First-principles data

At the r2SCAN+rVV10 level, the band of the rock of CH3 bonded to Ga (the lower in wavenumber of 2 such; 2 modes per cell) at the reacting site after the step Hf-O-H* + GaMe3 → Hf-O-GaMe2* + CH4 (earlier: HfCl4 binds at O-H and loses Cl as HCl, then H2O replaces the grafted group's Cl with OH, releasing HCl (three times)) on α-cristobalite SiO2(101) with 4.9 single silanols per nm² (1.6 nm² cell) (remark: such values missed their lab check in r2SCAN+rVV10; the product may have lower forms) shows a lowest harmonic frequency in the band of 677 cm-1, a maximum harmonic wavenumber among the band's modes of 706 cm-1, a harmonic wavenumber for polarization perpendicular to the surface of 706 cm-1 and an ω_harm (E ∥ surface) of 688 cm-1.